DFT results

formula, system, theory, remark, lattice constant along the metal-oxygen chain axis [Å], lattice constant along the halogen-bridged axis [Å], thickness d (outermost atomic plane to outermost atomic plane) [angstrom], metal dimerization (long minus short metal-metal distance across the halogen bridges) [Å], in-plane 2D polarization [pC/m], Z_eff per metal atom over its polar displacement [e]
"2D NbOBr₂ (monolayer, NbOI₂ prototype)", "at +4% strain along the halogen-bridged axis with the other axis held, relaxed from a polar start", r2SCAN, not checked against measurements, 3.885, 7.314, 4.14, 1.094, 137, 9.6
"2D NbOCl₂ (monolayer, NbOI₂ prototype)", "at +2% strain along the halogen-bridged axis with the other axis held, relaxed from a polar start", r2SCAN+rVV10, not checked against measurements, 3.866, 6.814, 3.88, 0.883, 139, 9.8